Computed values

We ran PBEsol on La2Ag3Cu [Cm] and found that its calculated band gap is 0.00 eV.
We ran HISS+SOC on La2ZnNiSb2 [P-6m2] and found that its calculated band gap is 0.00 eV.
We ran TM on TlHSe [I4mm] and found that its calculated band gap is 1.43 eV.
We ran r2SCAN on Ti4AlAg3 [I4/mmm] and found that its calculated band gap is 0.00 eV.
We ran DD-r²SCANH+SOC on Mg4Al3GaAs4O4 [P1] and found that its calculated band gap is 2.49 eV.
We ran AM05 on Cd5SSe2Te2 [R3m] and found that its calculated band gap is 0.00 eV.
When CsGaTe2 [P42/m] is calculated with PBEsol, the calculated band gap is 1.36 eV.
We ran PBEsol on B3N2As [I-4m2] (under 2.5 GPa pressure) and found that its calculated band gap is 0.55 eV.